At the r2SCAN+rVV10 level, Fᵢ in cubic GaSb shows a nearest-neighbour F–Ga distance, charge state +1 of 1.95 Å and a nearest-neighbour F–Ga distance, charge state -1 of 2.19 Å.
According to r2SCAN, F_O in α-Ga₂O₃ [R3̄c, rhombohedral] has a nearest-neighbour F–Ga distance, charge state +1 of 2.03 Å and a displacement of F from the lattice site in charge state +1 of 0.12 Å.